At the MS2 level, the neutral C interstitial (C_{i}) in intermetallic MgY (P-6m2, #187) (24-atom cell, Mg-rich) (remark: doubtful: it includes the strain energy of another functional's geometry) shows a formation energy of -0.72 eV. According to PBE, a neutral O vacancy (site 4 of 4) in HfZrO4 (Pc) (24-atom cell, from the pure elements) (remark: doubtful) has a formation energy of 6.17 eV. At the PBEsol level, the neutral Ca self-interstitial (Ca_{i}) in ordered Sr0.8Ca0.2Cl2 (Immm, #71) (30-atom cell, from the pure elements) shows a formation energy of 1.99 eV. According to PBEsol, the neutral Li interstitial (Li_{i}) in Ge2SiN4 (I-42d, #122) (28-atom cell, from the pure elements) has a formation energy of 2.64 eV. According to PBEsol, a neutral Si vacancy (next to 4 Ni) in CoNi3Si8 (Cmmm) (24-atom cell, from the pure elements) has a formation energy of 1.57 eV. According to PBEsol, a neutral In-site vacancy (V_{In}) (11-fold site) in intermetallic Ni2In3 (P-3m1, #164) (30-atom cell, Ni-rich) (remark: doubtful) has a formation energy of 1.33 eV. According to PBE, a neutral Ga-on-Al antisite defect (Ga_{Al}) in GaAlAsSb (R3m, #160) (28-atom cell, from the pure elements) has a formation energy of 0.21 eV. At the optB88-vdW level, a neutral Si interstitial in Pb6SiO8 (P63mc) (30-atom cell, from the pure elements) (remark: doubtful: it includes the strain energy of another functional's geometry) shows a formation energy of -0.27 eV. At the PBEsol level, a neutral Ga-site vacancy (V_{Ga}) (site 1 of 4) in Ga2AlN2P (P3m1, #156) (36-atom cell, from the pure elements) shows a formation energy of -0.53 eV. According to PBEsol, the neutral Lu self-interstitial (Lu_{i}) in lutetium scandium fluoride (LuSc2F9) (Cmmm, #65) (24-atom cell, from the pure elements) (remark: doubtful) has a formation energy of 2.16 eV. According to PBE, a neutral Cu-site vacancy (V_{Cu}) in intermetallic RuCuAl4 (R-3m, #166) (24-atom cell, from the pure elements) has a formation energy of 1.11 eV. According to PBE, the neutral O interstitial (O_{i}) in intermetallic PdHf2 (Fm-3m, #225) (24-atom cell, Hf-rich) has a formation energy of -3.02 eV. According to PBE+D3(BJ), a neutral W-site vacancy (v_{W}) in WVS2Se2 (P3m1, #156) (24-atom cell, from the pure elements) has a formation energy of 5.30 eV. At the PBE level, a neutral Ge-site vacancy (V_{Ge}) in hexagonal GeSb2Te4 (28-atom cell, from the pure elements) shows a formation energy of 0.57 eV. According to PBEsol, a neutral Ni-site vacancy (V_{Ni}) in ilmenite-type MnNiO3 (R-3, #148) (40-atom cell, from the pure elements) has a formation energy of 2.19 eV. At the vdW-DF-cx level, a neutral Se-site vacancy (V_{Se}) (next to 3 Ta) in TaMoS2Se2 (P3m1, #156) (24-atom cell, from the pure elements) (remark: doubtful: it includes the strain energy of another functional's geometry) shows a formation energy of 2.46 eV. At the MACE-MPA-0 (machine-learned potential) level, a neutral Nb-on-Li antisite defect (Nb_{Li}) (site 2 of 2) in lithium tantalum niobium sulfide (Li2TaNbS6) (R3, #146) (30-atom cell, from the pure elements) shows a formation energy of 0.01 eV. According to RPBE, a neutral N-site vacancy (V_{N}) (site 1 of 2) in beta-Si3N4 (28-atom cell, Si-rich) (remark: doubtful: it includes the strain energy of another functional's geometry) has a formation energy of 3.62 eV. At the r2SCAN level, a neutral Si-on-Sn antisite defect (Si_{Sn}) in ordered Si0.5Ge0.25Sn0.25 (P3m1, #156) (36-atom cell, from the pure elements) shows a formation energy of -0.38 eV. At the PBE level, a neutral Ge-on-Sn antisite defect (Ge_{Sn}) in ordered Sn0.5Ge0.5O2 (Pnc2, #30) (24-atom cell, from the pure elements) (remark: doubtful: it includes the strain energy of another functional's geometry) shows a formation energy of -0.29 eV. At the PET-OMat-S (machine-learned potential) level, a neutral P-site vacancy (V_{P}) (site 1 of 4) in indium gallium phosphide (In5Ga2P7) (Cm, #8) (28-atom cell, from the pure elements) shows a formation energy of 2.26 eV. At the WC level, a neutral Ga-site vacancy (V_{Ga}) (site 1 of 3) in ordered Ga1.5Al0.5O3 (Cm, #8) (30-atom cell, from the pure elements) (remark: doubtful: it includes the strain energy of another functional's geometry) shows a formation energy of 9.70 eV. At the PBEsol level, a neutral Te-on-Hg antisite defect (Te_{Hg}) (site 3 of 6) in Hg6STe5 (P3m1, #156) (36-atom cell, from the pure elements) shows a formation energy of 1.67 eV. At the revPBE level, the neutral O interstitial (O_{i}) in antifluorite Ir2P (24-atom cell, P-rich) (remark: doubtful: it includes the strain energy of another functional's geometry) shows a formation energy of 1.72 eV. According to rev-vdW-DF2, a neutral W-site vacancy (V_{W}) in intermetallic WNi (P4/mmm, #123) (32-atom cell, W-rich) (remark: doubtful: it includes the strain energy of another functional's geometry) has a formation energy of 1.72 eV. At the SevenNet-0 (machine-learned potential) level, a neutral N vacancy (site 1 of 8) in Sn3GeSi2N8 (Pm) (28-atom cell, from the pure elements) shows a formation energy of 2.86 eV. At the PBEsol level, a neutral O-site vacancy (V_{O}) (site 5 of 10) in kyanite (Al2SiO5) (P-1, #2) (32-atom cell, from the pure elements) shows a formation energy of 6.90 eV. According to LDA, the neutral Ta self-interstitial (Ta_{i}) in tantalum molybdenum selenide (TaMoSe4) (P-6m2, #187) (24-atom cell, from the pure elements) (remark: doubtful: it includes the strain energy of another functional's geometry) has a formation energy of 0.90 eV. According to LAK, a neutral O-site vacancy (V_{O}) in O3-NaScO2 (28-atom cell, from the pure elements) (remark: doubtful: it includes the strain energy of another functional's geometry) has a formation energy of 7.34 eV. According to PBEsol, the neutral O self-interstitial (O_{i}) in strontium lead titanium oxide (SrPbTi2O6) (Amm2, #38) (30-atom cell, from the pure elements) has a formation energy of 1.43 eV. At the SevenNet-0 (machine-learned potential) level, the neutral Ge self-interstitial (Ge_{i}) in 4H-Ge (P63/mmc, #194) (32-atom cell, from the pure elements) shows a formation energy of 1.43 eV. According to PBE+D3(BJ), a neutral S vacancy in TaWSSe3 (P3m1) (24-atom cell, from the pure elements) has a formation energy of 3.56 eV.